Relaxed structures from a DFT study of Ir(acac)3 adsorbed on Ir(111) precovered with 23.0 B per nm²

They can include metastable forms and reference structures, such as a clean host or a free molecule. Learned potentials proposed many of the starting structures, and made any amorphous part.

A slab (B37Ir150), relaxed in rev-vdW-DF2 with the first 100 atoms held:
187
Lattice="13.643 0 0 -6.8215 11.8152 0 0 0 35" pbc="T T F"
Ir 1.364 0.788 6
Ir 4.093 0.788 6
Ir 6.821 0.788 6
Ir 9.55 0.788 6
Ir 12.279 0.788 6
Ir 0 3.151 6
Ir 2.729 3.151 6
Ir 5.457 3.151 6
Ir 8.186 3.151 6
Ir 10.914 3.151 6
Ir -1.364 5.514 6
Ir 1.364 5.514 6
Ir 4.093 5.514 6
Ir 6.822 5.514 6
Ir 9.55 5.514 6
Ir -2.729 7.877 6
Ir 0 7.877 6
Ir 2.729 7.877 6
Ir 5.457 7.877 6
Ir 8.186 7.877 6
Ir -4.093 10.24 6
Ir -1.364 10.24 6
Ir 1.364 10.24 6
Ir 4.093 10.24 6
Ir 6.822 10.24 6
Ir 0 0 8.228
Ir 2.729 0 8.228
Ir 5.457 0 8.228
Ir 8.186 0 8.228
Ir 10.914 0 8.228
Ir -1.364 2.363 8.228
Ir 1.364 2.363 8.228
Ir 4.093 2.363 8.228
Ir 6.822 2.363 8.228
Ir 9.55 2.363 8.228
Ir -2.729 4.726 8.228
Ir 0 4.726 8.228
Ir 2.729 4.726 8.228
Ir 5.457 4.726 8.228
Ir 8.186 4.726 8.228
Ir -4.093 7.089 8.228
Ir -1.364 7.089 8.228
Ir 1.364 7.089 8.228
Ir 4.093 7.089 8.228
Ir 6.821 7.089 8.228
Ir -5.457 9.452 8.228
Ir -2.729 9.452 8.228
Ir 0 9.452 8.228
Ir 2.729 9.452 8.228
Ir 5.457 9.452 8.228
Ir 0 1.575 10.456
Ir 2.729 1.575 10.456
Ir 5.457 1.575 10.456
Ir 8.186 1.575 10.456
Ir 10.914 1.575 10.456
Ir -1.364 3.938 10.456
Ir 1.364 3.938 10.456
Ir 4.093 3.938 10.456
Ir 6.822 3.938 10.456
Ir 9.55 3.938 10.456
Ir -2.729 6.301 10.456
Ir 0 6.301 10.456
Ir 2.729 6.301 10.456
Ir 5.457 6.301 10.456
Ir 8.186 6.301 10.456
Ir -4.093 8.665 10.456
Ir -1.364 8.665 10.456
Ir 1.364 8.665 10.456
Ir 4.093 8.665 10.456
Ir 6.821 8.665 10.456
Ir -5.457 11.027 10.456
Ir -2.729 11.027 10.456
Ir 0 11.027 10.456
Ir 2.729 11.027 10.456
Ir 5.457 11.027 10.456
Ir 1.364 0.788 12.684
Ir 4.093 0.788 12.684
Ir 6.821 0.788 12.684
Ir 9.55 0.788 12.684
Ir 12.279 0.788 12.684
Ir 0 3.151 12.684
Ir 2.729 3.151 12.684
Ir 5.457 3.151 12.684
Ir 8.186 3.151 12.684
Ir 10.914 3.151 12.684
Ir -1.364 5.514 12.684
Ir 1.364 5.514 12.684
Ir 4.093 5.514 12.684
Ir 6.822 5.514 12.684
Ir 9.55 5.514 12.684
Ir -2.729 7.877 12.684
Ir 0 7.877 12.684
Ir 2.729 7.877 12.684
Ir 5.457 7.877 12.684
Ir 8.186 7.877 12.684
Ir -4.093 10.24 12.684
Ir -1.364 10.24 12.684
Ir 1.364 10.24 12.684
Ir 4.093 10.24 12.684
Ir 6.822 10.24 12.684
Ir 0.011 0.004 14.866
Ir 2.739 0.014 14.898
Ir 10.913 0.004 14.88
Ir 12.265 2.337 14.91
Ir 4.091 2.36 14.886
Ir 6.824 2.357 14.893
Ir 9.549 2.363 14.943
Ir 0.008 4.724 14.873
Ir 2.732 4.712 14.91
Ir 5.46 4.734 14.871
Ir 8.186 4.742 14.926
Ir 10.88 4.711 14.872
Ir -1.361 7.09 14.905
Ir 1.36 7.076 14.897
Ir 4.077 7.104 14.893
Ir 6.84 7.095 14.869
Ir 9.536 7.085 14.875
Ir 2.715 9.435 14.888
Ir 8.181 9.431 14.873
Ir -2.715 9.465 14.929
Ir 5.452 9.459 14.911
Ir -1.356 11.802 14.89
Ir 1.357 11.813 14.907
Ir 1.374 2.368 14.984
Ir -0.015 9.453 14.954
Ir 5.471 1.602 17.04
Ir -1.426 3.91 17.036
Ir -2.692 6.261 17.042
Ir 5.444 6.385 17.029
Ir 1.359 8.614 17.112
Ir -4.095 8.743 17.113
Ir -5.473 11.031 17.058
Ir 2.769 11.014 17.054
Ir 5.475 11.089 17.089
Ir 4.062 3.921 17.236
Ir 6.812 3.975 17.199
Ir -0.024 6.273 17.187
Ir 2.746 6.303 17.205
Ir -0.002 1.579 17.342
Ir 8.198 1.617 17.285
Ir 1.369 3.955 17.348
Ir 8.223 6.352 17.336
Ir 6.808 8.734 17.28
Ir -2.731 11.038 17.297
Ir 2.747 1.571 17.36
Ir 9.528 3.953 17.4
Ir -1.409 8.604 17.407
Ir 4.063 8.703 17.362
Ir 10.959 1.515 17.458
Ir 0.026 10.968 17.479
B 5.372 4.843 18.501
B -3.857 7.162 18.482
B 5.494 0.168 18.618
B 6.774 7.175 18.605
B 1.581 11.794 18.569
B 1.303 0.675 18.652
B -0.167 3.146 18.653
B 0.1 9.26 18.717
B 11.017 3.259 18.751
B 5.371 9.88 18.81
B 6.993 2.595 18.862
B 4.035 7.139 18.945
B 6.988 10.227 18.85
B 3.849 2.606 19.037
B 0.175 4.857 19.012
B -2.168 7.127 18.992
B -2.998 8.638 19.033
B -3.8 10.063 19.004
B 7.944 4.173 19.071
B 7.016 5.521 19.146
B 3.238 11.523 19.112
B 2.92 0.06 19.153
B 9.56 1.303 19.183
B 5.554 1.84 19.238
B 8.804 2.751 19.163
B 2.918 3.916 19.162
B 1.943 5.224 19.172
B 2.311 6.928 19.238
B -1.358 4.181 19.349
B 5.471 6.317 19.301
B -1.053 5.961 19.439
B 0.626 6.463 19.43
B 1.17 8.186 19.357
B 2.898 8.512 19.377
B 3.794 9.943 19.385
B -5.278 10.945 19.357
B 4.215 0.977 19.536
